Computed values

Formula; Symmetry; Case; Theory; Remark; Result
CuCo3; Pmmm; -; PW91; -; "density of states within about 0.2 eV of the Fermi energy 1.086 states/eV per atom; mean Fermi velocity ⟨v_F⟩ 2.837 10⁵ m/s; spin polarization near the Fermi level -72.71 %; largest atomic spin magnetic moment 1.647 μB"
YLuSi2O7; C2; +0.8% uniaxial strain along [001]; PBEsol; -; CBM effective mass 0.48 m0
PbK2PBr; Cmmm; -; r2SCAN; -; "unit-cell edge length a 6.567 Å; unit-cell edge length b 10.11 Å; c-axis lattice parameter 5.359 Å; volumetric mass density 3.698 g/cc; mean nearest-neighbour (NN) spacing 2.986 Å"
HfZrS4; -; sheet, +2.4% uniaxial strain along a shortest lattice vector; GLLB-SC; -; CBM effective mass 0.45 m0
InB3P2Sb2; R3m; -; r2SCAN; doubtful: the gap is so narrow that the bands may be inverted; m_h* (harmonic average over directions) 0.227 m0
GeSiO4; Cmmm; +3% uniaxial strain along [010]; optB88-vdW; without LO-TO splitting; top zone-centre optical mode 821 cm⁻¹
MoWO6; Amm2; at 6 GPa; vdW-DF2; doubtful; m_h* (harmonic average over directions) 1.583 m0
ScGaN2; P3m1; +1.5% biaxial strain in the (11-20) plane; LDA; -; cell volume per atom 13 A^3/atom
Ti2PtNiSi2; Pmn21; +1.5% biaxial strain in the (010) plane; BLYP; -; cell volume per atom 15 A^3/atom
SnPbSSe; R3m; -; PET-OMat-S (machine-learned potential); -; bulk modulus B 37 GPa
CoFe2Mn; Immm; -; MEAM (force field); -; min. optical phonon freq. at Γ (imag. as negative) 112.1 cm⁻¹
SnSi4C5; I-4; -; PBE+D3(BJ); -; m_h* (harmonic average over directions) 0.494 m0
CuAgS2; P2_1/c; +2.4% biaxial strain in the (001) plane; PBE; -; "density of states within about 0.2 eV of the Fermi energy 0.398 states/eV per atom; strain energy E_s 4.817 meV per atom; mean in-plane stress σ_∥ (positive = tensile) 1.636 GPa"
FeSc2NaO6; R-3; -; SevenNet-l3i5 (machine-learned potential); -; cell volume per atom 12 A^3/atom
PbLaPI2; P-6m2; -; r2SCAN; -; calculated E_g (direct) 0.184 eV
CuAu-ordered Ga2PAs; P-4m2; on the lattice of Al2PAs; PBE; doubtful; static k value 15
SnCoCuAg; F-43m; -; PET-OMat-S (machine-learned potential); -; formation energy from the elements 0.2 eV per atom
Ga3InN4; P3m1; -2% uniaxial strain along [0001]; PBEsol; -; "unit-cell edge length a 3.279 Å; c-axis lattice parameter 10.49 Å; volumetric mass density 6.459 g/cc; mean nearest-neighbour (NN) spacing 1.950 Å; minimum distance from In to its nearest neighbors 2.066 Å; longest In bond length in the first coordination shell 2.146 Å"
W4N3; I4/mmm; -; SevenNet-0 (machine-learned potential); -; cell volume per atom 11 A^3/atom
SnSiO4; F-43m; -; r2SCAN; -; CBM effective mass 0.51 m0
MoW3Ge2Si6; C2/m; -3% biaxial strain in the (100) plane; r2SCAN; -; cell volume per atom 13 A^3/atom
WMo3S8; Imm2; +1.5% biaxial strain in the (010) plane, other dimensions held; PBE+D3(BJ); -; "mean nearest-neighbour (NN) spacing 2.411 Å; minimum distance from Mo to its nearest neighbors 2.410 Å; longest Mo bond length in the first coordination shell 2.418 Å"
Zn5Mg3O8; P3m1; +1% biaxial strain in the (11-20) plane; PBEsol; -; strain perpendicular to the (11-20) plane -1.049 %
ZnMg3O4; Pm-3m; +1% uniaxial strain along [110]; rigid-ion Morse (force field); -; "strain energy E_s 0.757 meV per atom; σ (uniaxial, tension positive) 2.553 GPa"
Ga2InSc3N6; C2; -; r2SCAN; -; m_h* (harmonic average over directions) 0.532 m0
Zn2Mg6BN; P4/mmm; -; PET-OMat-S (machine-learned potential); -; bulk modulus B 58 GPa
ZrSe2; -; free-standing 2D crystal; LDA; -; ionization energy 5.7 eV
TaHfC2; P4/mmm; -; revPBE; -; "density of states within about 0.2 eV of the Fermi energy 0.270 states/eV per atom; mean Fermi velocity ⟨v_F⟩ 8.030 10⁵ m/s"
InS; F-43m; -; PBE+D3(BJ); -; "density of states within about 0.2 eV of the Fermi energy 0.581 states/eV per atom; mean Fermi velocity ⟨v_F⟩ 4.628 10⁵ m/s; energy difference ΔE with respect to the P63/mmc phase 307.0 meV per atom"
PdNi; P-3m1; -2.25% uniaxial strain along [1-100]; MEAM (force field); -; cell volume per atom 13 A^3/atom
ScMn5Sn2C2; I4/mmm; +1.5% biaxial strain in the (110) plane, other dimensions held; PBE; doubtful; strain energy E_s 4.523 meV per atom
WTaSi2C4; P3m1; -; PET-OMat-S (machine-learned potential); -; bulk modulus B 208 GPa